DFT results

Compound	Symmetry	Case	Theory	Remark	Result	experiment
Tl2Au4S3	Pmmn	neutral Tl vacancy, 36-atom cell	DFT-HSE06	-	calculated maximum bandgap in the neighbourhood of the Fermi energy 1.762 eV; calculated energy separation between the highest filled and lowest empty states 0.000 eV	undoped Tl2Au4S3 (phase not stated): band gap 1.63 eV (direct)
AlB2-type BaGa2	P6/mmm	(11-20) surface, 4.4 Å film	DFT-r2SCAN	-	average nearest-neighbor distance 2.766 Å; height difference between the highest and lowest nuclei in the film 2.434 Å; smallest interatomic separation 2.362 Å	-
In₂Sb₄Se₄Te₅	Cm, monoclinic	free-standing 2D crystal, 1 layer	r²SCAN+D3(BJ)	-	formation energy per atom -0.22 eV per atom	-
YNiF₅	C2/c, monoclinic	(110) facet, 10.1 Å film	DFT-r2SCAN	not the ground state	ionization potential 7.75 eV	-